Calculated properties

At the r2SCAN level, tetragonal cobalt platinum phosphide (CoPt5P) [No. 123] shows an atomic volume of 14.9 Å^3/atom. At the LDA level, LaPt4Hg [F-43m] shows a computed VBM–CBM gap of 0.00 eV. At the HSE06 level, tetragonal Zn4PS2Br [No. 82] shows a computed direct band gap of 3.03 eV and a computed band-gap energy (incl. SOC) of 2.99 eV. According to r2SCAN, a neutral vacant Ni site (Va_Ni) in tetragonal Ni5Pt4 intermetallic [No. 139] (Ni-rich) has a ΔE_f of 1.23 eV. At the r2SCAN level, rhombohedral titanium aluminum carbide (Ti2Al4C5) [No. 166] shows an enthalpy of formation of -0.42 eV per atom. At the r2SCAN level, tetragonal VWHg intermetallic [No. 129] shows an atomic volume of 17.1 Å^3/atom. According to HSE06, triclinic SrCeGd11Cu3O24 [No. 1] has an enthalpy of formation of -2.89 eV per atom. According to r2SCAN, triclinic hafnium titanium nitride (Hf6TiN8) [No. 2] has a computed VBM–CBM gap of 0.00 eV. According to r2SCAN, orthorhombic barium palladium selenide (BaPdSe2) [No. 63] has a D_calc of 5.80 g/cm³, an energy relative to the most stable decomposition products of 24 meV per atom and an E_coh of 4.16 eV per atom. At the band alignment in G0W0 (on r2SCAN's bands) level, the (110) facet of tetragonal KB5C [No. 99] (remark: a learned potential puts a cut that couldn't be used 0.43 J/m² lower) shows a G₀W₀ ionisation potential (IP) of 4.40 eV and an EA (G0W0, most stable surface) of 2.34 eV. At the HSE06 level, Au7GeTcSb7F48 [P1] shows a computed VBM–CBM gap of 2.65 eV. According to r2SCAN, the (10-10) facet of rhombohedral neodymium yttrium aluminum oxide (Nd3YAl4O12) [No. 167] has an E_surf of 1.73 J m⁻². At the LDA level, rhombohedral titanium vanadium carbide (TiV2C2) [No. 166] shows an enthalpy of formation of -0.70 eV per atom. At the r2SCAN level, the (001) facet of monoclinic Mo3OsPt2 intermetallic [No. 11] shows a H2O adsorption energy (r2SCAN) of -0.62 eV, a NH3 adsorption energy (r2SCAN) of -1.13 eV and a r2SCAN adsorption energy difference (H2O minus NH3) of 0.50 eV. According to HSE06, CaCu2SiSe4 [I-42m] has a computed VBM–CBM gap of 2.38 eV. According to r2SCAN, monoclinic Ca3SiF10 [No. 12] has an enthalpy of formation of -3.84 eV per atom. According to r2SCAN, monoclinic Ca8Al3 intermetallic [No. 12] (remark: the magnetic order is undecided) has a largest local moment of 0.08 μ_B, a μ_0M_s of 0.02 T and an absolute spin polarisation at the Fermi level of 39 %. At the r2SCAN level, K3C6O2N8H [C2/c] shows a D_calc of 2.20 g/cm³, an energy relative to the most stable decomposition products of 19 meV per atom and an E_coh of 5.27 eV per atom. According to r2SCAN, a neutral vacant In site (Va_In) in triclinic Zr10Ni4Pt6In6Sb3Te [No. 1] (In-rich) has a ΔE_f of 3.39 eV. According to r2SCAN+U, NiPtO3 [R3c] has a D_calc of 9.61 g/cm³ and an energy relative to the most stable decomposition products of 21 meV per atom. At the r2SCAN+rVV10 level, the (0001) facet of rhombohedral CuZnTeI [No. 160] shows an E_surf of 0.41 J m⁻². At the HSE06 level, cubic Nd2O3 (remark: 4f levels left out) shows a computed VBM–CBM gap of 5.12 eV. Experiment gives Nd2O3 (C-form, Ia-3) an optical gap of 4.0 eV (film, 298 K, UV absorption edge). According to the study of doping limits (r2SCAN, against HSE06's band edges), monoclinic ordered In0.2Al0.8As [No. 4] has a lowest Fermi level attainable by p-type doping, referenced to the VBM of -0.55 eV, an n-type dopability limit below the conduction-band minimum (CBM) of -0.02 eV and a higher of the two doping limits, each measured into the gap from its band edge of -0.02 eV. At the r2SCAN+rVV10 level, trigonal Ca7Cd2Se3S6 [No. 164] shows an enthalpy of formation of -2.06 eV per atom.